When an O atom (bonded to 2 In, 1 Ga and 1 Zn at 1.85 to 2.30 Å) in InGaZnO₄ in a low-density amorphous state at 5.53 g/cm³ (pristine structure from quench run 8) is calculated with r2SCAN (remark: such values missed their lab check; a learned potential made the glass), the C_Q(¹⁷O) is 3.59 MHz and the EFG asymmetry parameter η is 0.55.